Calculated properties

amorphous Ga63Zn37 oxide | r2SCAN+rVV10 (remark: a learned potential made the glass) | electronic dielectric constant: 3.65 | static dielectric constant: 11.5
glassy AsTeSe (atomic ratio As:Te:Se = 37:29:34) | r2SCAN+rVV10 (remark: a learned potential made the glass) | density: 4.90 g/cm³